First-principles data

LAK on r²SCAN geometries run on In-Zn-O in the amorphous phase (In:Zn at. ratio 1:1), In atom (bonded to 6 O at 2.09 to 2.51 Å), quenched sample no. 5, free of defects (remark: such values missed their lab check, which had only other elements; a learned potential made the glass) finished: ¹¹⁵In quadrupolar coupling constant C_Q = 243 MHz
r²SCAN run on A-type La2O3, C_La, total magnetization (μB): 1 for q = -2, 2 for q = -3, metastable minimum for q = -2 (remark: one charge is never the lowest (negative U); the same atoms are lower as another defect; the carrier changes its orbital on the way; the host also self-traps holes; such barriers missed their lab check, and real ones can be far lower) finished: Marcus barrier for hole capture in charge state -3 = 0.58 eV
HSE run on ordered Mg0.75Cd0.25Te in P-43m, No. 215, Au_Cd, ordered phase of the alloy finished: Au–Te nearest-neighbour bond length for charge -1 = 2.76 Å, off-centre displacement of the Au atom at charge -1 = 0.02 Å
r²SCAN ΔSCF run on amorphous In-Zn oxide (In:Zn = 5:1), O atom (neighbours In at 2.10 Å (which has 5 O), In at 2.22 Å (6 O), In at 2.28 Å (6 O), In at 2.31 Å (5 O); 2.45 Å from the defect) at an O vacancy holding one H (charge +1; as H on metal; the missing O was bonded to 3 In and 1 Zn; nearest metals In at 1.8 Å, In at 2.0 Å, Zn at 2.2 Å, In at 2.4 Å and In at 3.4 Å) (remark: not checked against measurements; a learned potential made the glass; includes a lasting rearrangement of the glass; without the cell's charged background, about 0.2 eV higher per unit of positive charge) finished: O 1s core-level binding energy shift relative to the O average in the defect-free film = 0.02 eV
r²SCAN on HSE06 geometries run on C-type Y2O3, nearest-neighbor F_O–F_O pair, charge +1, spin 1/2, about C1 symmetry, nucleus: F with 4 Y at 2.28 to 2.49 Å, part of the defect, 2.32 Å from the atom with the most spin (remark: this charge is never the stable one; in a test radical the isotropic part was over 25% off the all-electron value) finished: isotropic ¹⁹F hyperfine coupling constant = 226 MHz, ¹⁹F axial hyperfine parameter (A∥ − a_iso)/2 = 30.2 MHz
r²SCAN run on 4H-SiC, nearest-neighbor Ga_Si–Be_Si pair, 4H polytype, charge -1, on the Si site with 4 C at 1.89 to 1.90 Å, atom: C with 2 Si at 1.83 Å, 1 Be at 1.84 Å and 1 Ga at 2.06 Å, 1.8 Å from the defect (remark: the ground state's spin is unsure) finished: ground-state Bader charge of C = -2.28 e, change in C Bader charge relative to the perfect crystal = 0.49 e
rev-vdW-DF2 run on α-cristobalite SiO2(101) with 4.9 single silanols per nm², band of the Si-O stretch of O bonded to Hf and Si (mixed with the Hf-O stretch of O bonded to Hf and Si; one mode per cell) at the reacting site after the step O-HfI3* + H2O → O-HfI2(OH)* + HI (earlier: HfI4 binds at O-H and loses I as HI), 1.6 nm² cell (remark: the product may have lower forms) finished: bond length averaged over the stretching bonds = 1.633 Å
rev-vdW-DF2 run on parallel-oriented WS2 bilayer during a lateral shift of its top layer from AbA BcB to AbA CaC stacking, 0.5 GPa out-of-plane compression, bottom-to-top site notation, anions capitalized (remark: not checked against measurements) finished: peak shear stress between the layers = 583 MPa
r²SCAN run on amorphous mixed oxide of indium, gallium and zinc in the atomic proportions 1:3:6, Ga atom (with a share of the trapped electrons; neighbours O at 1.89, 1.92 and 1.93 Å; nearest metal Zn at 2.37 Å; 3.08 Å from the defect) at an O vacancy holding one H (charge -1; as H on metal; the missing O was bonded to 2 Ga and 2 Zn; nearest metals Zn at 1.8 Å, Zn at 2.2 Å, Ga at 2.7 Å, Ga at 3.1 Å and Ga at 3.4 Å) (remark: not checked against measurements; a learned potential made the glass; it may ionize in a larger cell; metals trap two of the electrons, and in HSE06 such forms are almost never as stable as charge +1; without the cell's charged background, about 0.2 eV higher per unit of positive charge; with the core hole its sign may differ) finished: initial-state ΔBE(Ga 1s) vs. the Ga mean in the defect-free film = -0.21 eV, initial-state Ga 1s core-level shift (CLS) from the same atom's binding energy in the pristine structure = -0.72 eV
HSE06 on r²SCAN geometries run on amorphous InGaZnO4 generated with a cooling rate of 3 K/ps, metal atom (of those within 4 Å) whose 1s level changes most at interstitial H (charge +1) (remark: such values missed their lab check; a learned potential made the glass; some sites include a lasting rearrangement of the glass) finished: absolute ⁷¹Ga C_Q (mean of 8 sites where that metal is Ga) = 18.3 MHz, min abs(C_Q) of ⁷¹Ga for 8 sites with Ga as that atom = 3.4 MHz, magnitude of the strongest ⁷¹Ga NMR quadrupolar coupling C_Q among 8 such Ga sites = 34.4 MHz, 1σ spread of the ⁷¹Ga NQCC (C_Q, absolute value) across 8 Ga-occupied sites = 10.3 MHz
PBEsol on HSE06 geometries run on coherently strained Al0.25Ga0.75N on GaN(0001), N vacancy (charge +3; 1.6 Å into the Al0.25Ga0.75N from the interface at the N face (000-1) of GaN; nearest its centre are Al at 2.4 Å, Ga at 2.4 Å and Ga at 2.4 Å) in a stack (remark: atoms' shifts narrowly missed their lab check; one small model of the interface; the alloy is an ordered stand-in) finished: initial-state contribution to the defect-induced Al 2p binding-energy shift of an atom 2.4 Å from the defect's center = 1.70 eV, defect-induced Ga 2p core-level binding energy shift (initial-state approximation, mean of 2 atoms at 2.4 Å from the defect centre) = 1.92 eV, initial-state contribution to the defect-induced Ga 2p binding-energy shift of an atom 2.5 Å from the defect's center = 1.71 eV, mean initial-state N 1s core-level shift (CLS) in binding energy due to the defect for 2 atoms at 3.1 Å from its centre (lower in value of 2 inequivalent sets there) = 1.16 eV, initial-state N 1s BE shift due to the defect for the atom with the higher of 2 distinct values 3.1 Å from its center = 1.23 eV, mean initial-state N 1s core-level shift (CLS) in binding energy due to the defect for 3 atoms at 3.2 Å from its centre (lower in value of 2 inequivalent sets there) = 1.18 eV
DFT-LDA run on AlSe/HfSe2 bilayer with AlSe in the GaSe structure on top, antiparallel, AbC AccA stacking, stacking order: bottom → top, anions: uppercase, in-plane lattices: strained to match (remark: not checked against measurements) finished: absolute VBM position (referenced to the vacuum above) = -5.496 eV, E_CBM − E_vac (top side) = -5.179 eV
r²SCAN ΔSCF run on amorphous Ga-Zn oxide (Ga:Zn = 1:5), Zn atom (neighbours O at 1.90, 1.92, 1.96 and 2.38 Å; nearest metal Zn at 2.58 Å; 2.24 Å from the defect) at an O vacancy (charge +2; the missing O was bonded to 4 Zn; nearest metals Zn at 1.6 Å, Zn at 1.9 Å, Zn at 2.2 Å, Zn at 2.5 Å and Zn at 3.1 Å) (remark: not checked against measurements; a learned potential made the glass; includes a lasting rearrangement of the glass; without the cell's charged background, about 0.2 eV higher per unit of positive charge) finished: Zn 2p core-level binding energy shift relative to the Zn average in the defect-free film = 0.59 eV
HISS run on interstitial-type O defect near the boundary of non-crystalline HfO2 on non-crystalline Al2O3, 0.9 Å from interface 2 in a-Al2O3, bonded to 2 O for q = +2 and to 2 Al + 2 Hf for q = -2 (remark: one site in one model; the defect moves or rebonds away from this site; not converged with the cell's size; its depth differs with its charge; the same calculation in HSE06 missed its lab check) finished: (+2/0) charge transition level above the VBM of amorphous HfO2 = 1.20 eV
r²SCAN on r²SCAN+rVV10 geometries run on Ge(100)-(2×1), with one OH and one H on each dimer, and every OH on the same side of the row, F atom (bonded to Ge of the surface; F-surface Ge 1.74 Å) of reacted ClF3 (split into ClF (with no bond to the surface) and 2 × F (on Ge)), coverage 0.78 per nm² (remark: other products may be lower) finished: ground-state Bader charge of F = -0.70 e, Bader charge on F in the core-hole state, including the charge of the hole = 0.01 e, change in adsorbate Bader electron population from the ground state to the core-hole state (overestimates electron transfer) = 0.30
rev-vdW-DF2 run on solid Cu(C8H23Si3)(C11H20N2) (C8H23Si3 has SMILES CC[Si-]([Si](C)(C)C)[Si](C)(C)C, C11H20N2 has SMILES CC(C)(C)n1[c-][n+](C(C)(C)C)cc1), molecular crystal, space group P-1, 2 formula units per primitive cell (remark: this method missed its lab check on differences between like compounds) finished: Δ_subE_ZPE = -4.0 kJ mol⁻¹